- Al4PAs3 in P3m1, No. 156: r2SCAN hole eff. mass (directional harmonic avg.) 0.355 m_0
- Y2ScInN4 in Pmmm, No. 47: PBEsol hole eff. mass (directional harmonic avg.) 0.417 m_0, GH 119.4 GPa, Young's modulus (Voigt–Reuss–Hill average) 292.5 GPa, isotropic Poisson ratio (VRH) 0.224, longitudinal wave velocity of the polycrystalline aggregate 7.360 km/s
- Ba4BiTe2I in I4/mmm, No. 139: LDA hole eff. mass (directional harmonic avg.) 0.308 m_0
- scandium niobate (ScNbO4) in Cmc21, No. 36: r2SCAN (remark: doubtful) hole eff. mass (directional harmonic avg.) 2.355 m_0
- YTlSSe in P-6m2, No. 187: N12 hole eff. mass (directional harmonic avg.) 0.339 m_0
- Mg2Hg2Se3S in Pm, No. 6: PBEsol (remark: doubtful) hole eff. mass (directional harmonic avg.) 0.572 m_0
- Mg5S2SeTe2 in R3m, No. 160: r2SCAN hole eff. mass (directional harmonic avg.) 0.542 m_0
- K3Ta2SbO9 in P-3m1, No. 164: r2SCAN (remark: doubtful) hole eff. mass (directional harmonic avg.) 1.381 m_0
- HgYOSe in C2, No. 5: TM (remark: doubtful) hole eff. mass (directional harmonic avg.) 0.761 m_0
- Au2CdSiSe2Te2 in Fmm2: MGGAC (remark: doubtful) hole eff. mass (directional harmonic avg.) 0.206 m_0
- InGa4P3As2 in R3m, No. 160: r2SCAN+rVV10 hole eff. mass (directional harmonic avg.) 0.199 m_0
- MgBe2Se3 in Cc: TASK hole eff. mass (directional harmonic avg.) 0.532 m_0
- CsRbNa2Se2 in P4mm, No. 99: TASK hole eff. mass (directional harmonic avg.) 1.462 m_0
- LiSrAs in P63/mmc, No. 194: LDA hole eff. mass (directional harmonic avg.) 0.186 m_0
- Be4IrAl in F-43m: LDA hole eff. mass (directional harmonic avg.) 0.301 m_0
- BaAl2Te4 in Cccm: r2SCAN+SOC hole eff. mass (directional harmonic avg.) 0.456 m_0